GGA-PBEsol predicts that Mg at the Σ5 (210)[001] symmetric tilt grain boundary in bcc Mo (1.13 solute atoms per nm²) (remark: the same calculation in r2SCAN missed its lab check) has an E_seg at the most stable site (reference: most stable site in bulk Mo, negative = bound) of -0.52 eV. r²SCAN gives an In atom (neighbours O at 2.02, 2.07, 2.09, 2.13 and 2.21 Å; nearest metal In at 3.08 Å; 5.3 Å from the defect) at an O vacancy (charge +1; the missing O was bonded to 2 In and 2 Ga; nearest metals Ga at 1.8 Å, Ga at 1.9 Å, In at 2.6 Å, In at 2.9 Å and Ga at 3.4 Å) in amorphous In-Ga oxide (In:Ga = 2:1) (remark: a learned potential made the glass; this form is never the stable one in HSE06) a site-projected s spin magnetisation (PAW sphere) of 0.002 electrons, an α minus β p-electron population in the atom's PAW sphere of 0.003 electrons and a spin-up minus spin-down d occupation in the atom's PAW sphere of 0.001 electrons.